At the DFT-PBEsol level, Pt3Hf2 [I4/mmm] shows a formation enthalpy of -1.1 eV atom⁻¹. At the PET-OMat-S (machine-learned potential) level, In2La3 [Immm] shows a formation enthalpy of -0.4 eV atom⁻¹. At the DFT-r2SCAN level, Ru2BaO6 [Pbam] shows a formation enthalpy of -1.5 eV atom⁻¹. At the DFT-r2SCAN level, AuNa5Br2Cl2 [C2/m] shows a formation enthalpy of -1.6 eV atom⁻¹.